Formula & Case & Method & Remark & Guest harm. vib. freq. (highest, glass fixed) [cm⁻¹] & 2nd highest harmonic eigenfrequency of the guest with the glass immobilised [cm⁻¹] & 3rd highest harmonic frequency of the guest (host atoms fixed) [cm⁻¹] & ω$_{harm}$ of the guest (4th highest mode, fixed host) [cm⁻¹] & ω$_{harm}$ of the guest (5th highest mode, fixed host) [cm⁻¹] \\
\hline
carbon-doped oxide (SiCOH) with one CH3 per Si (amorphous Si$_{22}$C$_{22}$O$_{33}$H$_{66}$ model) & one HCl molecule, transition state with closest guest–host pair H···O at 1.96 Å, in one cell's bottleneck centred 1.44 Å from the nearest atom of the glass without the guest & r2SCAN+rVV10 & the glass is a bond-switching model; a lower path may be missing; the top is approximate, as no saddle converged & 2650 & 530 & 440 & 130 & 100 \\